Compound & Symmetry & System & Functional & Remark & Result \\
\hline
clean Ag(111) & - & ordered monolayer of the carboxylic acid C13H26O2 (R-COOH → RCOO* + ½ H2, R = dodecyl), 3.97 molecules/nm², 2 per cell & rev-vdW-DF2 & this kind of calculation missed its lab check; such changes were mostly too negative & ΔWF upon coating -0.42 eV \\
TiN(001)/a-SiO$_{2}$/TiN(001) stack with 1.7 extra O atoms per nm² & - & model's only N atom bonded to four Ti and one Si in the electrode in a stack & PBEsol on r2SCAN geometries & atoms' shifts narrowly missed their lab check; one small model of the interface & N 1s ΔBE (initial state, ref. mean line inside the electrode) -0.59 eV \\
SeO + Br⁻ channel of DEA to gaseous SeOBr & - & - & ωB97M-V//ωB97X-D3(BJ) & not checked against measurements & minimum energy thermochemically required for the reaction at 0 K -1.53 eV \\
solid Ti(C8H16O2S)2 (C8H16O2S has SMILES CC(C)([O-])CSCC(C)(C)[O-]) & - & molecular crystal, space group C2/c, 2 formula units per primitive cell & rev-vdW-DF2 & - & average Ti-O bond distance 1.823 Å; closest intermolecular H···H contact 2.13 Å; shortest intermolecular d(S···H) 2.85 Å; shortest intermolecular d(C···H) 2.80 Å; shortest intermolecular d(Ti···C) 4.12 Å \\
alpha-quartz silica & No. 154 & Sc$_\text{Si}$ center, defect charge 0, electron spin 1/2, point symmetry ~C1 & PBEsol on HSE06 geometries & HSE06, which gave the structure, may spread the hole too far & net spin magnetization summed over all O sites 1.03 electrons; net spin magnetization summed over all Sc sites -0.02 electrons; net spin magnetization summed over all Si sites -0.01 electrons \\
the gas-phase dissociative electron attachment e⁻ + BBr3(NCMe) → BBr2(NCMe) + Br⁻ & - & NCMe: acetonitrile & ωB97M-V//ωB97X-D3(BJ) & not checked against measurements & minimum energy thermochemically required for the reaction at 0 K -0.34 eV \\
gas-phase reaction [Y(NHMe)3]2 → 2 Y(NHMe)3 & - & - & PBE0-D3(BJ) & not checked against measurements & ΔH_298K of dissociation 245.2 kJ/mol; reaction entropy at 298 K and 1 bar 182 J/(mol K) \\
N-decorated O vacancy near the interface of amorphous HfO$_{2}$ on amorphous In$_{2}$O$_{3}$ & - & d$_{int}$ = 2.4 Å (in a-In$_{2}$O$_{3}$, from interface #1) & HISS & one site in one model; shallow levels aren't counted; includes a wider rearrangement of the stack & stable charge state q at E$_{F}$ = E$_{V}$ (amorphous In$_{2}$O$_{3}$) 4 e; stable charge state at the CBM of amorphous In$_{2}$O$_{3}$ -1 e \\
neutral complex [MoO$_{2}$(C$_{6}$H$_{5}$O)(OH)(H$_{2}$O)$_{2}$] in water & - & distorted octahedral, singlet, ligand bound by 1 phenolic O; ligand, in any protonation state: phenolate & B3LYP-D4/C-PCM with no outer waters & - & largest harmonic vibrational wave number ν̃ 3836 1/cm \\
gas-phase dissociative electron attachment e⁻ + TeH(vinyl) → Te(vinyl)⁻ + H & - & - & B2GP-PLYP-D3(BJ)//ωB97X-D3(BJ) & not checked against measurements & minimum energy thermochemically required for the reaction at 0 K 0.68 eV \\
monoclinic IGZO & No. 10 & V$_\text{Zn}$ center, ordered cation arrangement, net magnetization 1 μB (q = -1), 0 μB (q = -2) & HISS & one charge is never the lowest (negative U); this method missed its lab check & double acceptor level (−1/−2) above E$_{v}$ 1.67 eV; double acceptor level (−1/−2) below E$_{c}$ 2.38 eV \\
elementary step *Hf(NH)I → *Hf(HI)N on the Hf/N-terminated (100) surface of HfN & - & - & RPBE//rev-vdW-DF2 & the program warned about an electronic state & activation barrier relative to the adsorbed reactant 3.09 eV \\